adsorbate-free Mo(110), C atom (bonded to H, 2 C and Hf; C-C 1.41 to 1.42 Å, C-Hf 2.53 Å; one of 5 alike) of intact adsorbed HfCp2Me2, surface coverage 0.89 nm⁻² by r2SCAN ΔSCF on r2SCAN+rVV10 geometries (remark: its lab check passed, but had no case like this; partly dissociated, with a bond stretched by over 18%; at best metastable, as a reacted form is lower) -> Fermi-referenced C 1s XPS binding energy calibrated to a single measured peak 284.98 eV
perovskite SrTiO3:Ba (4 Ba_Sr per 8 f.u.), one quasi-random cell, (001) film at -3% biaxial strain, space group P42mc by r2SCAN+rVV10 (remark: not checked against measurements; for one orientation of the dopants) -> maximum O displacement from the ideal position 0.10 Å
nickel (110) surface, bare before adsorption, with 17.7 × 10¹⁴ H atoms/cm² adsorbed, periodic surface cell, 0.68 nm² in area by r2SCAN+rVV10 (remark: its electronic state is in doubt) -> broken back-bond count per simulation cell 0.0
amorphous SiO2 with a surface OH density of 4.1 nm⁻², band of the Si-O stretch of OH bonded to Si (mixed with the motion of the slab's own bonds; the lower in wavenumber of 2 such; one mode per cell) at the reacting site before the step O-H* + O-SiMe2(NMe2)* → (O)2SiMe2* + HNMe2 (earlier: SiMe2(NMe2)2 binds at O-H and loses NMe2 as HNMe2), computational cell 1.5 nm² in area by DFT (PBEsol) (remark: not checked against measurements; one small patch, and a learned potential made the glass; rough, from few k-points) -> IR intensity per cell summed over both in-plane directions 370 km/mol
Ge(100)-p(2×2) (bare surface, buckled dimers), reaction SiH3Cl → SiH3* + Cl*, lateral cell area 1.28 nm², under 10 Pa of gas by transition-state theory on rev-vdW-DF2//r2SCAN+rVV10 (remark: this method missed its lab check on sticking probabilities; a lower path may exist) -> Arrhenius activation energy of the reaction from the adsorbed state at 250 °C 0.30 eV, log10 of the rate constant from the adsorbed state in s⁻¹ at 250 °C 8.4, log10 of the backward rate constant (s⁻¹) at 250 °C 1.7, log10(forward TOF / s⁻¹) at 250 °C, without the back reaction 0.5
polar orthorhombic (Pca21) ZrO2 with Sc on 6.25% of the cation sites and Mo on 3.12% of the cation sites, stress-free, one quasi-random Zr29Sc2MoO64 cell, single domain, axis 1 the long one and 3 along the polarization as counted from fluorite by DFT (PBEsol) (remark: not checked against measurements) -> piezoelectric tensor component d33 -2.8 pm/V, piezoelectric tensor component d31 -4.4 pm/V, piezoelectric tensor component d32 -3.2 pm/V, piezoelectric tensor component d15 -4.2 pm/V, piezoelectric tensor component d24 9.9 pm/V, substrate-clamped piezoelectric response d33,f along c -5.04 pm/V
reaction Ti(CH3CH(CH3)O)4(NH2)* → Ti(CH3CH(CH3)OH)(CH3CH(CH3)O)3(NH)* on N/Ti-terminated TiN(100) by RPBE//rev-vdW-DF2 -> ETS − EIS, with the adsorbed reactant as initial state 1.44 eV
gas-phase DI process e⁻ + WO(OH)2 → 2e⁻ + WO(OH)⁺ + OH by B2GP-PLYP-D3(BJ)//ωB97X-D3(BJ) (remark: not checked against measurements) -> Eth (thermochemical, 0 K) 13.36 eV
WBr3 surface species on an WSi2(112) slab (tetragonal, Si-terminated) by RPBE//rev-vdW-DF2 (remark: the same calculation in rev-vdW-DF2 missed its lab check on binding energies) -> harmonic free energy of adsorption at 10 Pa and 200 °C -2.66 eV, harmonic free energy of adsorption at 10 Pa and 300 °C -2.37 eV, harmonic free energy of adsorption at 10 Pa and 400 °C -2.08 eV
the gas-phase reaction Al(CH3)3 + cyclo[NHSiH2NHSiH2] → Al(cyclo[NSiH2NHSiH2])(CH3)2 + CH4, second reactant: a molecular model of a silazane ring of two Si; surface modeled: silicon nitride by ωB97X-D3(BJ) (remark: a structure keeps a stray imaginary mode) -> ΔS of reaction at 1 bar and 298 K -27.8 J/(mol K), zero-point vibrational energy contribution to the heat of reaction 2.1 kJ/mol
Si(100)-(2×1) surface with one NH2 and one H per dimer (all NH2 on the same side of the dimer row), etch step (*Si)2(*SiH)Si(NH2) + HF(g) + HF(g) → (*Si)2(*SiH)SiF + HF(g) + NH3(g) (HF replacing NH2, with a second HF as the proton's relay), simulation box with 1.18 nm² in-plane area by r2SCAN+rVV10 -> outward surface dipole change per cell from before to after the step, with any gas-phase product removed -0.10 e Å
gaseous MoCp(OMe)2, name: (cyclopentadienyl)dimethoxomolybdenum by ωB97X-D3(BJ) -> shortest center-to-ligand Mo-C distance 2.264 Å, longest center-to-ligand Mo–C distance 2.303 Å, distance between the central Mo atom and a coordinating O atom 1.884 Å, Cp-Mo-O angle (min.) 122 deg, widest angle at molybdenum between a cyclopentadienyl ring centroid and oxygen 125 deg, O–Mo–O angle 112 deg
clean (111) surface of rhodium, etch step SF6(g) → 3 F (each on 1 Rh) + SF3 (near the surface, with no covalent bond to it), where the SF3 is held as a cation (SF6 breaking its S-F bond), periodic surface cell, 0.99 nm² in area by RPBE//r2SCAN+rVV10 (remark: not checked against measurements; its electronic state is in doubt; r2SCAN+rVV10's magnetism here may be an artefact) -> activation barrier relative to the adsorbed state 0.60 eV, ETS − E_separated reactants 0.83 eV, reverse reaction barrier 1.77 eV, effective activation energy Ea,eff (largest uphill climb from any state to a later one) 0.83 eV
2,2,6,6-tetramethyl-3,5-heptanedione (enol) adsorbed on amorphous Si3N4 with 4.3 NH2 and 4.3 NH per nm², molecular adsorbate, areal density 0.43 nm⁻² by HSE06-D3//r2SCAN+rVV10 (remark: not checked against measurements; one small patch, and a learned potential made the glass; the surface is metastable, as it has a lower form; at best metastable, as a reacted form is lower in r2SCAN+rVV10) -> adsorbate binding energy Eb (more negative = stronger binding) -0.91 eV
the intermediate in the aqueous cleavage of the In-N bond of [In(OH)3-NH2]⁻ (a cluster model of InN in an alkali) by H3PO4, 3 further explicit waters, etchant at 1 mol/L, a path on which the metal first binds the new group; at this point: with the bond whole and a new group other than water on the metal by ωB97M-V/SMD//B3LYP-D4 -> Wiberg bond index of the In–N bond to the leaving group 0.34, central In atomic charge (IAO) 1.54 e, q_IAO(leaving N) -0.81 e
amorphous InGaZnO4 (cooled at 270 K/ps), O atom (bonded to 2 In, 1 Ga and 1 Zn; to 1 In, 1 Ga and 2 Zn without the defect; 2.00 Å from the defect) at an O vacancy holding one H (charge +1; as H on metal; the missing O was bonded to 1 In and 2 Zn; nearest metals Zn at 1.8 Å, In at 2.2 Å, Zn at 2.3 Å, In at 2.8 Å and Ga at 3.1 Å) by HSE06 on r2SCAN geometries (remark: such values missed their lab check; a learned potential made the glass; includes a lasting rearrangement of the glass) -> NQCC C_Q for ¹⁷O -2.43 MHz
gaseous TaF5(PMe3)⁺, doublet, in loosely held pieces, cation of: pentafluoro(trimethylphosphine)tantalum by ωB97X-D3(BJ) -> d_min(Ta–F) 1.841 Å, Ta-P internuclear distance 5.094 Å
Hf0.5Zr0.5O2:Sn (polar orthorhombic, Pca2_1) with Sn on 6.25% of cation sites and 3.12% of O sites vacant, the vacancies uncompensated, stress-free, one Hf15Zr15Sn2O62 SQS, homogeneous ferroelectric reversal, oxygen shifting across the cation planes via the Pbcm phase by r2SCAN+rVV10 (remark: not checked against measurements) -> transition-state energy for polarization switching, relative to the initial polar state 130.1 meV per formula unit, reaction energy of polarization switching, E_final − E_initial, without dopant rearrangement 2.4 meV per formula unit, Ps = ΔP/2 along the c axis 66.2 μC/cm2
amorphous Al2O3 surface at a coverage of 7.2 F atoms per nm², C atom (bonded to H, 2 C and Co; one of 5 alike) of intact adsorbed CoCp(CO)2, surface coverage 0.90 nm⁻² by HSE06 ΔSCF on r2SCAN+rVV10 geometries (remark: not checked against measurements; one small patch, and a learned potential made the glass; the surface is metastable, as it has a lower form; a bond of the surface opens) -> core-level C 1s binding-energy shift (relative to C bonded to H, 2 C and Co in gaseous CoCp(CO)2) 0.11 eV
threefold-coordinated Ge with two Si and one Ge neighbours and an unpaired dangling bond, near SiO2 on relaxed Si0.25Ge0.75(001), 1.4 Å into the Si0.25Ge0.75 from interface 1, total charge 0, reaction: Ge• + H2 → Ge-H + H by HISS (remark: one path at one site in one model; the released atom ends up bonded, not free; the same calculation in HSE06 missed its lab check) -> EIS − E(DB⁰) − E(H2, gas) 0.15 eV, transition-state energy relative to the isolated neutral dangling bond and gas-phase H2 1.53 eV, formation energy of the final state from the neutral dangling bond and gas-phase H2 0.38 eV, energy of the separated products relative to the separated reactants 1.37 eV
a parallel bilayer of MoS2 sliding from AbA BcB to AbA CaC stacking, at -2% biaxial strain, sites lettered from the bottom, anions in capitals by optB86b-vdW (remark: not checked against measurements; sensitive to the choice of valence shells) -> binding energy per area between adjacent layers 25.30 meV/Å², activation energy for interlayer sliding 14.10 meV per unit cell, area-normalised energy barrier to interlayer sliding 1.696 meV/Å², theoretical shear strength for interlayer slip 481 MPa
freestanding (010)-oriented Hf0.5Zr0.5O2 thin film 6 cation layers thick, cut from the ferroelectric orthorhombic Pca2_1 phase, c-axis polarization, plane-by-plane Hf/Zr alternation, top and bottom each with 2 × (2 F in place of one O) per 27 Å² cell by r2SCAN+rVV10 (remark: not checked against measurements; it may have no barrier to the lower form; only metastable) -> ECoN in cation layer 1 from the surface (mean of both sides) 6.7, ECoN in cation layer 2 from the surface (mean of both sides) 6.4, ECoN in cation layer 3 from the surface (mean of both sides) 6.6
SiCl3N(C(CH3)(NCH(CH3)2))(CH(CH3)2) adsorbed on the Si termination of NiSi2(111) by optB88-vdW//rev-vdW-DF2 (remark: the same calculation in rev-vdW-DF2 missed its lab check on binding energies; a lower, chelated state may have been missed) -> harmonic free energy of adsorption at 10 Pa and 200 °C 0.78 eV, harmonic free energy of adsorption at 10 Pa and 300 °C 1.06 eV, harmonic free energy of adsorption at 10 Pa and 400 °C 1.34 eV
W(CO)6 adsorbed on the clean Co(0001) surface, molecular adsorbate, areal density 1.19 nm⁻² by r2SCAN+rVV10 (remark: at best metastable, as a reacted form is lower in r2SCAN+rVV10) -> shortest W-Co bond length between adsorbate and surface 2.72 Å, shortest C-Co bond length between adsorbate and surface 1.83 Å, shortest O-Co bond length between adsorbate and surface 2.18 Å, largest-magnitude change in W-C bond length on adsorption (signed) 0.228 Å, largest-magnitude change in C-O bond length on adsorption (signed) 0.064 Å
gaseous ZrCl4(thf)⁺, doublet, cation of: tetrachloro(tetrahydrofuran)zirconium by ωB97X-D3(BJ) -> shortest center-to-ligand Zr-Cl distance 2.285 Å, longest center-to-ligand Zr–Cl distance 2.470 Å, Zr-O internuclear distance 2.121 Å, smallest angle subtended at zirconium by two bonded chlorine atoms 63 deg, max. bond angle Cl-Zr-Cl 122 deg, θ_min(Cl–Zr–O) 85 deg
aqueous SiH2(SiH3)-OH, before any attack on the bond shown by the dash by ωB97M-V/SMD//B3LYP-D4 -> Wiberg bond index of the Si–O bond to the leaving group 0.75, central Si atomic charge (IAO) 0.87 e, q_IAO(leaving O) -0.92 e, highest occupied MO energy -10.130 eV, energy of the lowest unoccupied molecular orbital (which may be diffuse) 0.879 eV
wurtzite-structure (B4) CoO(0001) with 5.7 bridging OH per nm², standing in for the native oxide of cobalt, H2 adsorbed on a full inhibitor layer of acetic acid (bound by AcOH + OH* → C2H3O2* + H2O; 5.7 per nm²), lateral cell area 1.40 nm², under 10 Pa of gas by transition-state theory on optB88-vdW//r2SCAN+rVV10 (remark: r2SCAN+rVV10 missed its lab check on layers' densities and losses; this method nearly closes the oxide's gap) -> lg θeq for molecular adsorption at 250 °C, with no reactions considered -8.1
(001)-oriented polar orthorhombic Hf0.5Zr0.5O2 (space group Pca2_1) between short-circuited (110)-oriented tungsten electrodes, single-domain ordered alloy film of 8 cation planes at a biaxial strain of +2%, atomically sharp contacts to bcc tungsten strained to match it, polarization with respect to the cubic fluorite phase by LDA on r2SCAN+rVV10 geometries (remark: the same calculation in HSE06 missed its lab check) -> φBn at the interface where P points from the electrode into the film 1.24 eV, electron barrier height for polarization directed toward the interface 1.54 eV, EF − EV at the interface that the polarisation points away from 2.71 eV, hole injection barrier at the electrode to which the polarization points 2.40 eV
amorphous HfO2 with 6.7 OH per nm², reaction C4H10O3P* + H2O → BuPO3H2 + OH* at a full inhibitor layer of butylphosphonic acid (bound by BuPO3H2 + OH* → PC4H10O3* + H2O; 3.3 per nm²), 1.19 nm² cell, gas at 10 Pa by transition-state theory on r2SCAN+rVV10 (remark: this method missed its lab check on layers' densities and losses; includes a rearrangement of the surface; one patch of a glass that a learned potential made; the loss may only thin the layer; the saddle may be that of another motion) -> log10(net TOF / s⁻¹) at 150 °C, without competing reactions -16.1, log10(net TOF / s⁻¹) at 250 °C, without competing reactions -11.2, log10(net TOF / s⁻¹) at 350 °C, without competing reactions -7.9, log10(net TOF / s⁻¹) at 450 °C, without competing reactions -5.6
single Ti atom on suspended h-BN monolayer containing one Stone-Wales (5-7-7-5) defect, adsorbed from below by r2SCAN+rVV10 (remark: the atom heals the defect) -> Bader charge of Ti 0.91 e, Hirshfeld spin moment of Ti 1.89 Bohr magnetons, M_tot 2 Bohr magnetons, nearest-neighbour Ti–N distance 2.18 Å, nearest-neighbour Ti–B distance 2.19 Å
wurtzite ZnO in P63mc, N on O's site, net spin 2 μB at charge +1 and 1 μB at charge 0 by DD-r2SCAN (remark: one charge is never the lowest (negative U)) -> configuration-coordinate difference ΔQ between the q = +1 and q = 0 equilibrium geometries 3.13 amu^½ Å, largest shift in atomic position between the relaxed +1 and 0 charge states 0.21 Å
reaction SiH2(CF3)(g) + e⁻ → SiH2(g) + CF3⁻(g) by PBE0-D3(BJ)//ωB97X-D3(BJ) (remark: not checked against measurements) -> Eth (thermochemical, 0 K) 1.19 eV